{"compound": "α-cristobalite SiO₂(101) with a single-silanol density of 4.9 nm⁻²", "system": "band of the O-H stretch of OH bonded to Si and Zr (one mode per cell) at the reacting site before the step Zr-O-H* + HfCl4 → Zr-O-HfCl3* + HCl (earlier: ZrCl4 binds at O-H and loses Cl as HCl, then H2O replaces the grafted group's Cl with OH, releasing HCl (three times)), 1.6 nm² cell", "method": "DFT (PBEsol)", "remark": "not checked against measurements", "infrared intensity (per cell, field normal to the surface) [km/mol]": 23}
{"compound": "H/Si(110) (H-capped everywhere but the reacting site)", "system": "band of the Si-H stretch of SiH bonded to Ge and two Si (one mode per cell) beside the reacting site before the step SiH4(g) → SiH3* + H* (at two bonded surface atoms (bare Ge and bare Ge)), 1.3 nm² cell", "method": "r2SCAN+rVV10", "remark": "not checked against measurements", "infrared intensity (per cell, field normal to the surface) [km/mol]": 10}
{"compound": "(0001) surface of β-Si₃N₄ bearing 6.0 NH₂ and 6.0 NH per square nanometer", "system": "band of the symmetric N-H stretch of hydrogen-bonded NH2 bonded to Si (mixed with the N-H stretch of weakly hydrogen-bonded NH bonded to two Si; one mode per cell) at the reacting site after the step N-H* + N-Hf(NH2)3* → (N)2Hf(NH2)2* + NH3 (earlier: HfCl4 binds at N-H and loses Cl as HCl, then NH3 replaces the grafted group's Cl with NH2, releasing HCl (three times)), 1.5 nm² cell", "method": "DFT (PBEsol)", "remark": "not checked against measurements; the product may have lower forms; rough, from few k-points", "infrared intensity (per cell, summed over both in-plane directions) [km/mol]": 320}